First-principles data

compound; symmetry; case; method; remark; result
tetragonal (P42/nmc) Hf0.5Zr0.5O2 with Si on 6.25% of the cation sites; -; clamped to the polar phase's (001) plane at +1% biaxial strain, in its own lowest orientation, one quasi-random Hf15Zr15Si2O64 cell; r2SCAN+rVV10; the tetragonal cell is distorted, and is tetragonal only on average; "density 7.841 g/cc; effective frequency of the polar phonons 254 cm⁻¹"
amorphous-phase TiSi2O6; -; -; r2SCAN+rVV10; a learned potential made the glass; density 2.47 g/cc
tetragonal Hf0.5Zr0.5O2:La,P (P42/nmc, 6.25% La and 6.25% P relative to all cations); -; stress-free, one quasi-random Hf14Zr14La2P2O64 cell; r2SCAN+rVV10; the tetragonal cell is distorted, and is tetragonal only on average; density 7.827 g/cc
polar o-ZrO2 with 3.12% of the cations replaced by Ba and 1.56% of the O sites left vacant as compensation; -; (111) film at -1% biaxial strain, one quasi-random Zr31BaO63 cell; r2SCAN+rVV10; -; "density 6.102 g/cc; effective frequency of the polar phonons 307 cm⁻¹"
polar o-ZrO2 with 18.8% of the cations replaced by Y and 4.69% of the O sites left vacant as compensation; -; stress-free, one quasi-random Zr26Y6O61 cell; r2SCAN+rVV10; "the polar phase is strongly distorted; a more distorted form of the stress-free polar phase is lower"; "density 5.806 g/cc; effective frequency of the polar phonons 262 cm⁻¹"
t-HfO2:Mg (P42/nmc) with 3.12% Mg on the cation sublattice and 1.56% charge-compensating V_O on the O sublattice; -; clamped to the polar phase's (001) plane at +1% biaxial strain, in its own lowest orientation, one quasi-random Hf31MgO63 cell; r2SCAN+rVV10; the tetragonal cell is distorted, and is tetragonal only on average; "density 10.131 g/cc; effective frequency of the polar phonons 252 cm⁻¹"
RuAl; Pm-3m; antisite disorder, long-range order parameter 0.00, where 1 is ordered and 0 random; DFT (PBEsol); a cell changed shape, which a film might not allow; "density 7.67 g/cc; (V − V_perfect)/V_perfect at equal number of lattice sites (uncertainty ≥ 0.5 pp) 5.1 %"
w-AlN:B with B at 8.33% of cation sites, filling adjacent (0001) cation layers successively; -; stress-free, Al44B4N48 cell; r2SCAN+rVV10; -; "density 3.287 g/cc; effective polar phonon frequency perpendicular to the c axis 653 cm⁻¹; effective polar-mode frequency along the c-axis 631 cm⁻¹"
AlMo3; Pm-3n, no. 223; aluminum atoms randomly occupying molybdenum lattice sites, 3.1 per 100 lattice sites, or 4% of the Mo sites; DFT (PBEsol); -; "density 8.58 g/cc; (V − V_perfect)/V_perfect at equal number of lattice sites (uncertainty ≥ 0.5 pp) 0.2 %"
wurtzite AlN with 12.5% Ca on the cation sublattice compensated by V_N on 4.17% of N sites; -; stress-free, one quasi-random Al42Ca6N46 cell; r2SCAN+rVV10; -; "density 3.187 g/cc; effective polar phonon frequency perpendicular to the c axis 578 cm⁻¹; effective polar-mode frequency along the c-axis 518 cm⁻¹"
solid MgNb2(C2H6O)2(OEt)12 (C2H6O has SMILES CCO); -; molecular crystal, space group P-1, 1 formula unit per primitive cell, an ordered model of a disordered crystal; rev-vdW-DF2; -; density 1.370 g/cc
tetragonal P42/nmc Hf0.5Zr0.5O2 with Sn substituting 6.25% of the cations; -; clamped to the polar phase's (001) plane at 0% biaxial strain, in its own lowest orientation, one quasi-random Hf15Zr15Sn2O64 cell; r2SCAN+rVV10; -; "density 8.206 g/cc; effective frequency of the polar phonons 170 cm⁻¹"
solid Zn(C8H11N2)(Et) (C8H11N2 has SMILES CC(C)N=Cc1ccc[n-]1); -; molecular crystal, space group P21/c, 4 formula units per primitive cell; rev-vdW-DF2; -; "density 1.422 g/cc; length of the crystallographic unique axis 8.115 Å"
P21/c monoclinic phase of Hf0.5Zr0.5O2 with Ti dopants occupying 6.25% of cation sites; -; clamped to the polar phase's (001) plane at -1% biaxial strain, in its own lowest orientation, one quasi-random Hf15Zr15Ti2O64 cell; r2SCAN+rVV10; -; "density 7.951 g/cc; effective frequency of the polar phonons 351 cm⁻¹"
ZrO2 in the polar orthorhombic Pca2_1 structure with Ga replacing 3.12% and Sc replacing 3.12% of the cations, charge-balanced by vacancies on 1.56% of the O sites; -; stress-free, one quasi-random Zr30GaScO63 cell; r2SCAN+rVV10; -; "density 5.929 g/cc; effective frequency of the polar phonons 297 cm⁻¹"
amorphous W5Si3; -; melt-quenched; DFT (PBEsol); a learned potential made the glass; "density 14.1 g/cc; volume change from the I4/mcm crystal with as many atoms (uncertain by 0.5 points or more) 4.7 %"
solid Ga(PMe3)H3; -; molecular crystal, space group P21/m, 2 formula units per primitive cell; rev-vdW-DF2; -; "density 1.431 g/cc; length of the crystallographic unique axis 9.152 Å; lowest non-acoustic phonon frequency at the Gamma point 42 cm⁻¹"
P21/c ZrO2 with 6.25% of the cations replaced by Mg, charge-balanced by O vacancies at 3.12% site concentration; -; clamped to the polar phase's (111) plane at +2% biaxial strain, in its own lowest orientation, one quasi-random Zr30Mg2O62 cell; r2SCAN+rVV10; -; "density 5.771 g/cc; effective frequency of the polar phonons 333 cm⁻¹"
AuAl; P21/m; randomly placed Au vacancies, 6.0 per 100 lattice sites, or 12% of the Au sites; DFT (PBEsol); "the perfect host distorts too; a cell changed shape, which a film might not allow"; "density 10.2 g/cc; (V − V_perfect)/V_perfect at equal number of lattice sites (uncertainty ≥ 0.5 pp) -3.6 %"
solid Ga2(C4H11N2)2(Me)4 (C4H11N2 has SMILES CC(C)(C)N[NH-]); -; molecular crystal, space group Pca21, 4 formula units per primitive cell, an ordered model of a disordered crystal; rev-vdW-DF2; -; "density 1.396 g/cc; shortest unit-cell edge 6.364 Å; second-longest unit-cell edge 11.586 Å; lattice constant along the longest cell axis 24.127 Å"
Sr/Ta co-substituted ZrO2 (monoclinic, P21/c) with cation fractions of 3.12% and 6.25%, respectively; -; stress-free, one quasi-random Zr29Ta2SrO64 cell; r2SCAN+rVV10; -; "density 6.095 g/cc; effective frequency of the polar phonons 341 cm⁻¹"
tetragonal ZrO2:La,Ta (P42/nmc, 3.12% La and 3.12% Ta relative to all cations); -; stress-free, one quasi-random Zr30LaTaO64 cell; r2SCAN+rVV10; -; "density 6.238 g/cc; effective frequency of the polar phonons 191 cm⁻¹"
monoclinic (P21/c) ZrO2 with Y on 6.25% of the cation sites and Ta on 6.25% of the cation sites; -; clamped to the polar phase's (001) plane at 0% biaxial strain, in its own lowest orientation, one quasi-random Zr28Y2Ta2O64 cell; r2SCAN+rVV10; -; "density 6.128 g/cc; effective frequency of the polar phonons 344 cm⁻¹"
solid Ti2(OiPr)4Cl4; -; molecular crystal, space group P21/c, 2 formula units per primitive cell; rev-vdW-DF2; -; "density 1.471 g/cc; length of the crystallographic unique axis 7.888 Å; lowest non-acoustic phonon frequency at the Gamma point 24 cm⁻¹"